DFT results

GGA-PBEsol run on Tl4Ga4Se2TeS5 (space group Pm) finished: average electron effective mass = 0.31 m0
r2SCAN+D3(BJ) run on ZnPS3 (space group C2/m), nanosheet, 2 layers finished: average electron effective mass = 0.28 m0
PBEsol+D3(BJ) run on ordered GaSe0.25S0.75 (space group Cm), nanosheet, 2 layers finished: average electron effective mass = 0.19 m0
rev-vdW-DF2 run on plumbous bromide (PbBr2) (space group Pnma), nanosheet, 1 layer finished: average electron effective mass = 0.33 m0
GGA-PBE run on ScGa2Al3N6 (space group C2/m) finished: average electron effective mass = 0.52 m0
revPBE run on Ba4Zr2SnPbO12 (space group I4/mmm) finished: average electron effective mass = 0.25 m0
GGA-PBE run on Sr2ZrSnO6 (space group P4/mbm) finished: average electron effective mass = 0.38 m0
r2SCAN meta-GGA run on Na3LiH8O4Cl4 (space group C2/m) finished: average electron effective mass = 0.46 m0
GGA-PBEsol run on Sn3Si2GeO12 (space group P2) finished: average electron effective mass = 0.42 m0
DFT-LDA run on TaNbMo2O11 (space group R3m) finished: average electron effective mass = 0.65 m0
GGA-PBEsol run on ScBiO2S (space group Cmcm) finished: average electron effective mass = 0.54 m0
DFT-LDA run on In2AlGaO6 (space group R3) finished: average electron effective mass = 0.23 m0